Compound & System & Functional & Remark & Fermi energy relative to the Ge VBM at which charge states 0 and -1 are equally stable [eV] \\
\hline
near-interface H interstitial in GeO$_{2}$/Ge(001) & interface 1, 4.2 Å deep in Ge, 2 bonded Ge neighbours when charged +1, 1 when charged -1 & HISS & one site in one model; a metastable level in HSE06; its rebonding leaves an atom further out short of a bond; the same calculation in HSE06 missed its lab check & 0.56 \\